Simulation summary

Task: estimate the rev-vdW-DF2 result for the reaction iPr-amd* + O* → CH3CH(CH3)NC(CH3)NC(CH3)CH3* + OH* on Cu(111) (iPr-amd: N,N'-diisopropylacetamidinate).
Answer: transition-state C–H bond length for the bond being broken 1.42 Å, H···O distance in the TS geometry (bond making) 1.13 Å, magnitude of the TS imaginary frequency with the slab atoms held fixed 925 cm-1, total net Bader charge of the adsorbed species in the TS geometry -1.05 e and zero-point energy correction to the forward activation energy -0.17 eV

Task: estimate the rev-vdW-DF2 result for the MoSi2(110) surface step CH3NCH2(a) → CH3NCH(a) + H(a) (tetragonal phase, Mo/Si-terminated).
Answer: transition-state C–H bond length for the bond being broken 1.82 Å, magnitude of the TS imaginary frequency with the slab atoms held fixed 686 cm-1, total net Bader charge of the adsorbed species in the TS geometry -1.67 e and zero-point energy correction to the forward activation energy -0.14 eV

Task: estimate the rev-vdW-DF2 result for the H-transfer step from adsorbed CH3CNC to the Ru(10-15) surface, CH3CNC* → CH2CNC* + H*.
Answer: transition-state C–H bond length for the bond being broken 1.61 Å, magnitude of the TS imaginary frequency with the slab atoms held fixed 901 cm-1, total net Bader charge of the adsorbed species in the TS geometry -0.88 e and zero-point energy correction to the forward activation energy -0.13 eV

Task: estimate the rev-vdW-DF2 result for the reaction CH3CH(CH)NCHCNC(CH2)CH2* + O* → CH3CH(C)NCHCNC(CH2)CH2* + OH* on Ni(111).
Answer: transition-state C–H bond length for the bond being broken 1.46 Å, H···O distance in the TS geometry (bond making) 1.32 Å, magnitude of the TS imaginary frequency with the slab atoms held fixed 1651 cm-1, total net Bader charge of the adsorbed species in the TS geometry -1.86 e and zero-point energy correction to the forward activation energy -0.14 eV

Q: What does rev-vdW-DF2 give for the reaction Ir(MeCp)(chd)* + O* → Ir(cyclo[C(CH2)CHCHCHCH])(chd)* + OH* on Ir(111) precovered with 5.0 O per nm² (1.61 nm² cell, chd: 1,3-cyclohexadiene)?
A: The transition-state C–H bond length for the bond being broken is 1.33 Å, the H···O distance in the TS geometry (bond making) is 1.26 Å, the magnitude of the TS imaginary frequency with the slab atoms held fixed is 1026 cm-1, the total net Bader charge of the adsorbed species in the TS geometry is -0.42 e and the zero-point energy correction to the forward activation energy is -0.12 eV.

Q: What does rev-vdW-DF2 give for cyclo[CH(O)CHCHCHCH]* + * → cyclo[CCHCH(O)CHCH]* + H* over Mo(321)?
A: The transition-state C–H bond length for the bond being broken is 1.60 Å, the magnitude of the TS imaginary frequency with the slab atoms held fixed is 969 cm-1, the total net Bader charge of the adsorbed species in the TS geometry is -1.95 e and the zero-point energy correction to the forward activation energy is -0.18 eV.

Task: estimate the rev-vdW-DF2 result for the reaction cyclo[C(CH3)CH2CH2CHCH]* → MeCpH* + H* on Rh(111) (MeCpH: 1-methylcyclopentadiene) (remark: the saddle is mainly another motion than the bond's breaking).
Answer: transition-state C–H bond length for the bond being broken 1.15 Å, magnitude of the TS imaginary frequency with the slab atoms held fixed 157 cm-1, total net Bader charge of the adsorbed species in the TS geometry -0.09 e and zero-point energy correction to the forward activation energy -0.04 eV

Task: estimate the rev-vdW-DF2 result for the reaction (Cp)* → cyclo[CCHCHCHCH]* + H* on Si-terminated CoSi2(111) precovered with 16.1 Si per nm² (simulation cell of 1.12 nm² in the surface plane) (remark: the barrier may be too high, as the path starts above the reactants' lowest state).
Answer: transition-state C–H bond length for the bond being broken 1.42 Å, magnitude of the TS imaginary frequency with the slab atoms held fixed 956 cm-1, total net Bader charge of the adsorbed species in the TS geometry -1.11 e and zero-point energy correction to the forward activation energy -0.20 eV

Q: What does rev-vdW-DF2 give for Pt(CH3)2(CO)2* ⟶ Pt(CH2)(CH3)(CO)2* + H* at the Si-terminated (011) facet of PtSi (lattice constants b < a < c) (remark: the barrier may be too low, as DFT didn't follow the whole path; it probably has a faster way to split)?
A: The transition-state C–H bond length for the bond being broken is 1.61 Å, the magnitude of the TS imaginary frequency with the slab atoms held fixed is 871 cm-1, the total net Bader charge of the adsorbed species in the TS geometry is -1.10 e and the zero-point energy correction to the forward activation energy is -0.09 eV.

Q: What does rev-vdW-DF2 give for the reaction tmeda* → CH3N(CH3)CH2CHN(CH3)CH3* + H* on Ni/Si-terminated NiSi(010) (axes b < a < c) (tmeda: tetramethylethylenediamine)?
A: The transition-state C–H bond length for the bond being broken is 1.74 Å, the magnitude of the TS imaginary frequency with the slab atoms held fixed is 498 cm-1, the total net Bader charge of the adsorbed species in the TS geometry is -0.07 e and the zero-point energy correction to the forward activation energy is -0.21 eV.

Q: What does rev-vdW-DF2 give for the reaction Ni(acac)2* → Ni(CH3C(O)CC(CH3)O)(acac)* + H* on Al/Ni-terminated NiAl(110) precovered with 1.2 acac per nm² (1.64 nm² cell, acac: acetylacetonate)?
A: The transition-state C–H bond length for the bond being broken is 1.87 Å, the magnitude of the TS imaginary frequency with the slab atoms held fixed is 675 cm-1, the total net Bader charge of the adsorbed species in the TS geometry is -1.60 e and the zero-point energy correction to the forward activation energy is -0.14 eV.

Q: What does rev-vdW-DF2 give for CH3NH* ⟶ CH2NH* + H* at the Ni-terminated (100) facet of δ-phase Ni2Si (lattice constants b < a < c)?
A: The transition-state C–H bond length for the bond being broken is 1.66 Å, the magnitude of the TS imaginary frequency with the slab atoms held fixed is 754 cm-1, the total net Bader charge of the adsorbed species in the TS geometry is -0.56 e and the zero-point energy correction to the forward activation energy is -0.15 eV.